Calculated properties

Within HSE06, the (11-20) surface of Zr2GaN (space group R3m) (4.8 Å film) (remark: doubtful: it includes the strain energy of another functional's geometry) is found to have a surface energy of 1.86 J/m².
Within HISS, the (11-20) surface of Sc4Ag2CuAl (space group R-3m) (4.7 Å thick) (remark: doubtful: it includes the strain energy of another functional's geometry) is found to have a surface energy of 1.34 J/m².
Within SevenNet-l3i5 (machine-learned potential), the (11-20) surface of Mg2Cd3S5 (space group R-3m) (7.5 Å film) is found to have a surface energy of 0.60 J/m².
Within r²SCAN+D3(BJ), the (010) surface of Y3Zn2Si4 (space group C2/m) (8.1 Å thick) is found to have a surface energy of 1.55 J/m².
The (10-11) surface of Co2Ni3 (space group R-3m) (8.4 Å film) was studied in r2SCAN, where its surface energy equals 2.59 J/m².
Within MACE-MPA-0 (machine-learned potential), the (11-20) surface of ZrNbRuC (space group P-6m2) (7.8 Å thick) is found to have a surface energy of 2.00 J/m².
Within HSE06, the (10-10) surface of hexagonal Laves phase Be2Re (3.8 Å thick) (remark: doubtful: it includes the strain energy of another functional's geometry) is found to have a surface energy of 3.95 J/m².
The (101) surface of YAg8 (space group I4/mmm) (7.6 Å thick) was studied in HSE06 (remark: doubtful: it includes the strain energy of another functional's geometry), where its surface energy equals 0.89 J/m².
Within BLYP, the (100) surface of YAsO (space group Imm2) (7.8 Å film) (remark: doubtful: it includes the strain energy of another functional's geometry) is found to have a surface energy of 0.52 J/m².
The (101) surface of LaCu2Zn4 (space group I4/mmm) (12.1 Å thick) was studied in HSE06 (remark: doubtful: it includes the strain energy of another functional's geometry), where its surface energy equals 1.33 J/m².
Within PBEsol, the (010) surface of ZnGePAs (space group Cc) (15.7 Å thick) is found to have a surface energy of 0.78 J/m².
Within vdW-DF3-opt1, the (010) surface of potassium hexafluoroarsenate (KAsF6) (space group C2/m) (11.5 Å thick) (remark: doubtful: it includes the strain energy of another functional's geometry) is found to have a surface energy of 0.15 J/m².
The (110) surface of MgLaCuZn (space group F-43m) (12.2 Å film) was studied in LDA (remark: doubtful: it includes the strain energy of another functional's geometry), where its surface energy equals 1.11 J/m².
The (11-20) surface of Ba2Au3 (space group R-3m) (11.9 Å thick) was studied in r2SCAN, where its surface energy equals 0.61 J/m².
The (101) surface of MoCr4 (space group I4/m) (10.6 Å film) was studied in HSE06 (remark: doubtful: it includes the strain energy of another functional's geometry), where its surface energy equals 3.77 J/m².
The (101) surface of Au2SiTe4 (space group I-42m) (15.6 Å film) was studied in HISS (remark: doubtful: it includes the strain energy of another functional's geometry), where its surface energy equals 0.18 J/m².
Within r2SCAN, the (110) surface of Li2CaBr4 (space group C2/m) (8.1 Å film) is found to have a surface energy of 0.25 J/m².
The (11-20) surface of Hf2TiSiC4 (space group P3m1) (6.8 Å thick) was studied in HSE06, where its surface energy equals 1.67 J/m².
Within r²SCAN+D3(BJ), the (100) surface of Sr2OPo (space group P4/nmm) (9.6 Å film) (remark: doubtful: it includes the strain energy of another functional's geometry) is found to have a surface energy of 0.76 J/m².
Within r²SCAN+SOC, the (110) surface of Ca2Ag (space group Pnma) (7.1 Å thick) (remark: doubtful: it includes the strain energy of another functional's geometry) is found to have a surface energy of 0.70 J/m².
The (110) surface of Mg3IrAu2 (space group P4/mmm) (6.6 Å thick) was studied in PBEsol, where its surface energy equals 1.32 J/m².
Within r2SCAN, the (010) surface of Sc5ZrSb6 (space group C2/m) (6.1 Å thick) is found to have a surface energy of 1.15 J/m².
The (0001) surface of Mn2PtNi9 (space group P-3m1) (12.3 Å thick) was studied in r2SCAN (remark: doubtful: it includes the strain energy of another functional's geometry), where its surface energy equals 2.09 J/m².
The (001) surface of rock-salt GaTe (space group Fm-3m) (8.7 Å film) was studied in PBEsol, where its surface energy equals 0.33 J/m².
Within LDA, the (001) surface of Au6Ag2In (space group C2/m) (8.2 Å thick) (remark: doubtful: it includes the strain energy of another functional's geometry) is found to have a surface energy of 1.75 J/m².
Within PBEsol+D3, the (010) surface of gallium monoxide (GaO) (space group Immm) (6.0 Å thick) (remark: doubtful: it includes the strain energy of another functional's geometry) is found to have a surface energy of 0.87 J/m².
The (101) surface of Nb4AlB (space group P4/mcc) (3.9 Å film) was studied in MACE-MPA-0 (machine-learned potential), where its surface energy equals 2.27 J/m².
The (11-20) surface of Rh3Zn2Sb (space group P-3m1) (4.3 Å thick) was studied in WC (remark: doubtful: it includes the strain energy of another functional's geometry), where its surface energy equals 1.67 J/m².
Within MACE-MPA-0 (machine-learned potential), the (11-20) surface of Fe2PtNi (space group R-3m) (5.2 Å film) is found to have a surface energy of 1.98 J/m².
Within r2SCAN, the (100) surface of HfTi2Si2 (space group P4/mbm) (10.3 Å film) is found to have a surface energy of 2.53 J/m².
Within HSE06, the (010) surface of K2Cd3SnP4 (space group Cm) (8.6 Å thick) (remark: doubtful: it includes the strain energy of another functional's geometry) is found to have a surface energy of 0.47 J/m².
The (100) surface of LaVNiP2 (space group I-4m2) (5.7 Å film) was studied in r2SCAN, where its surface energy equals 1.61 J/m².